Calculated properties

Experiment gives YCrO3 (Pnma) an ordered moment of 2.96 μB (for Cr, 4.2 K). Within RPBE, YCrO3 in Pnma (remark: not the ground state) is found to have a max. atomic spin moment m_s of 2.738 Bohr magnetons.

Within PBEsol, CoCu3 in Pm-3m, no. 221 is found to have a max. atomic spin moment m_s of 1.480 Bohr magnetons.

Within LDA (VWN), a freestanding sheet of NiBr2 (nickel bromide) in R-3m, no. 166 (layer count 2) is found to have a max. atomic spin moment m_s of 1.341 Bohr magnetons.

The (001) facet of tetragonal rutile vanadium dioxide (film thickness 7.0 Å) was studied in PBE+U, where its max. atomic spin moment m_s equals 1.230 Bohr magnetons.